[PBEsol ΔSCF on r2SCAN+rVV10 geometries] adsorbate-free wurtzite-type ZnO(10-10), surface Zn atom (bonded to 3 O, and to Cl of the adsorbate; level with the adsorbate-free surface's top heavy atom) beside reacted SiMe3Cl (split into C3H9Si (on O) and Cl (on Zn)), adsorbate coverage of 0.75 per nm² (remark: its lab check passed, but had no case like this; its calibration, in a metal, may not carry over; other products may be lower): Zn 2p3/2 binding energy (referenced to the vacuum level of the adsorbate-free surface, calibrated to one measured line) = 1026.32 eV